Calculated properties

Eu3AuO6 (P-1) by DFT-r2SCAN => band gap pressure coefficient 3.6 meV/GPa, calculated change in band gap per unit volumetric strain -0.44 eV, calculated logarithmic volume derivative of the minimum direct bandgap -1.09 eV, d ln M/d ln V 0.13, bulk modulus of elasticity 123 GPa
Ba2Hf3S8 (C2/m) by r2SCAN+rVV10 => band gap pressure coefficient -13.9 meV/GPa, calculated change in band gap per unit volumetric strain 0.75 eV, calculated logarithmic volume derivative of the minimum direct bandgap 1.58 eV, bulk modulus of elasticity 54.2 GPa
K₂YbCdAs₂ (P4̄m2, no. 115) by r2SCAN+rVV10 => band gap pressure coefficient 34.9 meV/GPa, calculated change in band gap per unit volumetric strain -1.06 eV, calculated logarithmic volume derivative of the minimum direct bandgap -1.15 eV, bulk modulus of elasticity 30.2 GPa
BaSiO3 (C2/c) by DFT-r2SCAN => band gap pressure coefficient 69.0 meV/GPa, calculated change in band gap per unit volumetric strain -4.62 eV, calculated logarithmic volume derivative of the minimum direct bandgap -4.73 eV, bulk modulus of elasticity 66.9 GPa
HfP₂S₆ (P4₂/m, no. 84) by DFT-r2SCAN => band gap pressure coefficient 34.6 meV/GPa, calculated change in band gap per unit volumetric strain -0.81 eV, calculated logarithmic volume derivative of the minimum direct bandgap -0.56 eV, bulk modulus of elasticity 23.4 GPa
C₃H₁₀N₁₀O (P1̄, no. 2) by r2SCAN+rVV10 => band gap pressure coefficient -39.6 meV/GPa, calculated change in band gap per unit volumetric strain 0.57 eV, calculated logarithmic volume derivative of the minimum direct bandgap 0.57 eV, bulk modulus of elasticity 14.3 GPa
trigonal Bi₂Ge₂Te₅ by r2SCAN+rVV10 => band gap pressure coefficient -154 meV/GPa, calculated change in band gap per unit volumetric strain 5.21 eV, calculated logarithmic volume derivative of the minimum direct bandgap 6.39 eV, bulk modulus of elasticity 33.7 GPa
MgSi₂B₁₂ (Pnma, no. 62) by DFT-r2SCAN => band gap pressure coefficient -8.9 meV/GPa, calculated change in band gap per unit volumetric strain 1.53 eV, calculated logarithmic volume derivative of the minimum direct bandgap 1.38 eV, bulk modulus of elasticity 172 GPa
LiTmSiO₄ (Pnma, no. 62) by DFT-r2SCAN (remark: 4f levels left out) => band gap pressure coefficient 59.7 meV/GPa, calculated change in band gap per unit volumetric strain -5.81 eV, calculated logarithmic volume derivative of the minimum direct bandgap -4.49 eV, bulk modulus of elasticity 97.5 GPa
CaZnSbF (P4/nmm, no. 129) by DFT-r2SCAN => band gap pressure coefficient 23.0 meV/GPa, calculated change in band gap per unit volumetric strain -1.28 eV, calculated logarithmic volume derivative of the minimum direct bandgap -1.11 eV, bulk modulus of elasticity 55.5 GPa
Ba2Cu2F7 (P-1) by DFT-r2SCAN => band gap pressure coefficient -1.4 meV/GPa, calculated change in band gap per unit volumetric strain 0.05 eV, calculated logarithmic volume derivative of the minimum direct bandgap 0.00 eV, d ln M/d ln V 0.05, bulk modulus of elasticity 36.7 GPa
SrRuF₆ (R3̄m, no. 166) by DFT-r2SCAN => band gap pressure coefficient -4.5 meV/GPa, calculated change in band gap per unit volumetric strain 0.30 eV, calculated logarithmic volume derivative of the minimum direct bandgap 0.29 eV, d ln M/d ln V 0.04, bulk modulus of elasticity 66.4 GPa